At the HSE06 hybrid DFT level, Cs3RbSc2Br9 (P-3m1) shows a computed energy gap of 0.0 eV.

At the HSE06 hybrid DFT level, SrAgTeI (R-3m) shows a computed energy gap of 2.6 eV.

According to HSE06 hybrid DFT, Ba5PdAg2O (Cmc2_1) has a computed energy gap of 0.0 eV.

At the r2SCAN meta-GGA level, K2CdZn2O4 (C2/m) shows a computed energy gap of 1.6 eV.

At the HSE06 hybrid DFT level, BiInO2 (R-3m) shows a computed energy gap of 0.0 eV.

According to HSE06 hybrid DFT, FeTiTe3 (P21/m) has a computed energy gap of 0.5 eV.

At the HSE06 hybrid DFT level, BaSr2Ti2O7 (I4/mmm) shows a computed energy gap of 3.4 eV.

At the HSE06 hybrid DFT level, SrY2PtO6 (P2_1/c) shows a computed energy gap of 3.8 eV.

According to r2SCAN+rVV10, K4Np3HfS8 (R-3m) has a computed energy gap of 0.0 eV.

At the HSE06 hybrid DFT level, Fe2Ge3O8 (C2/m) shows a computed energy gap of 2.4 eV.

According to HSE06 hybrid DFT, double perovskite NaBa2IO6 has a computed energy gap of 4.4 eV.

According to r2SCAN+rVV10, KLaSe2 (P63/mmc) has a computed energy gap of 2.5 eV.

At the r2SCAN meta-GGA level, Rh2ZrGa (Fm-3m) shows a computed energy gap of 0.0 eV.

At the HSE06 hybrid DFT level, RaY2NiO5 (Immm) shows a computed energy gap of 4.0 eV.

At the r2SCAN meta-GGA level, Li5CuSe3 (C2/c) shows a computed energy gap of 2.1 eV.

According to HSE06 hybrid DFT, Na3Ag2Cl6 (R-3m) has a computed energy gap of 0.0 eV.